Calculated properties

Ga2SSeTe (Cc) | HSE06 | calculated direct gap E$_g$,dir: 2.545 eV
ordered W$_{0.5}$Mo$_{0.5}$Te$_2$ (Cmm2), sheet, 3 layers | HSE06 | ionisation energy: 5.09 eV
Hf$_2$CN$_4$ (P-3m1), bismuth substitutional on hafnium, 1 in 8 | PBEsol (remark: doubtful) | net spin magnetic moment per cell: 0.398 Bohr magnetons | largest single-site spin moment (m$_{max}$): 0.055 Bohr magnetons
Sc$_4$Ir$_3$ (R-3m) | HSE12s | calculated energy gap: 0.00 eV
SrMn$_2$Ge$_2$ (I4/mmm) | AM05 | electronic DOS in a window of about ±0.4 eV centered on the Fermi energy: 0.798 states/eV per atom | degree of spin polarisation around E$_F$: -17.85 % | largest single-site spin moment (m$_{max}$): 3.312 Bohr magnetons
Ti$_2$CoAl$_2$ (I4mm) | LDA | electronic DOS in a window of about ±0.4 eV centered on the Fermi energy: 0.832 states/eV per atom
Mg$_3$Ga$_2$Al (Ibam), (010) facet, 21.3 Å film | LDA (remark: doubtful) | electronic DOS in a window of about ±0.2 eV centered on the Fermi energy: 0.351 states/eV per atom
BaIr (P6$_3$/mmc), neutral vacant barium site, 32-atom cell | r²SCAN | average nearest-neighbor outward relaxation at the defect site: 0.119 angstrom | maximum host-atom displacement: 0.275 angstrom
Ta2WSi2 (P4/mbm), (101) surface, 12.4 Å film | r2SCAN+SOC | electronic DOS in a window of about ±0.2 eV centered on the Fermi energy: 0.524 states/eV per atom
BaAu$_2$InSn (P4/nmm) | TASK | calculated energy gap: 0.00 eV
PdSeS (P3m1), sheet, 1 layer | HSE06+D3(BJ) (remark: doubtful: this k-mesh is coarse for a metal) | electron affinity χ: 4.50 eV
MgLa2Pd3As4 (C222), Zn substituting for Pd (4-fold site), 1 in 9 | r²SCAN | electronic DOS in a window of about ±0.4 eV centered on the Fermi energy: 0.266 states/eV per atom